At the PBEsol level, MnCo7 (space group Fm-3m) (+2% biaxial strain in the (001) plane, other dimensions held) shows a net magnetic moment μ of 1.61 μB per atom.
At the LDA level, tetragonal Co2NiSn (space group #123) (cell parameters taken from Pd2NiSn) shows a net magnetic moment μ of 0.56 μB per atom.
According to PBEsol, tetragonal Sr2IrO4 (distrontium iridium tetroxide) (space group #123) ((100) biaxial strain, ε = -1%) has a net magnetic moment μ of 0.00 μB per atom. In experiments on unstrained Sr2IrO4 (I41/acd), the saturation moment per atom is 0.0071 μB (polycrystal, 5 K, weak ferromagnet, value at 70 kOe, magnetometry).
According to r²SCAN, Co3P2O8 (space group Cmce) has a net magnetic moment μ of 0.69 μB per atom.